* In₅AsSb₄ (100) in #44, slab thickness = 9.1 Å: PET-OMat-S+D3(BJ) (machine-learned potential) surface energy σ 0.54 J/m²
* ZrCuGa in #187, neutral gallium on the zirconium site (site 2 of 2), 36-atom supercell, elemental reference states: GGA-PBEsol formation energy 1.96 eV